Rh$_{3}$B (Pnma, orthorhombic)
functional: r2SCAN
net magnetic moment: 0.11 μB per atom

AlAg$_{2}$Li (Fm$\bar{3}$m, cubic)
functional: r2SCAN+rVV10
net magnetic moment: 0.00 μB per atom

Ba$_{6}$CaHfB$_{6}$O$_{18}$ (R$\bar{3}$, rhombohedral)
functional: r2SCAN
net magnetic moment: 0.00 μB per atom

ScGa$_{17}$O$_{42}$As$_{6}$ (P1, triclinic)
functional: r2SCANh
net magnetic moment: 0.00 μB per atom

Sc3TlN (Pm-3m)
functional: r2SCAN
net magnetic moment: 0.00 μB per atom

CoCd$_{16}$Hg$_{15}$O$_{16}$Se$_{16}$ (P1, triclinic)
functional: r2SCAN
remark: the magnetic order is undecided
net magnetic moment: 0.05 μB per atom

ordered AgIn$_{0.5}$Ga$_{0.5}$TeSe (C2, monoclinic)
functional: HSE06+D3
net magnetic moment: 0.00 μB per atom

Pb$_{9}$Mg$_{3}$Ba (C2/m, monoclinic)
functional: r2SCAN
net magnetic moment: 0.00 μB per atom

Ir$_{2}$BaSi$_{2}$ (P2$_{1}$/c, monoclinic)
functional: r2SCAN
net magnetic moment: 0.00 μB per atom

μ-Ni$_{7}$Ta$_{6}$
functional: r2SCAN
net magnetic moment: 0.00 μB per atom

InSr (Cmcm, orthorhombic)
functional: r2SCAN
net magnetic moment: 0.00 μB per atom

HgOHF (P2$_{1}$2$_{1}$2$_{1}$, orthorhombic)
functional: r2SCAN+rVV10
net magnetic moment: 0.00 μB per atom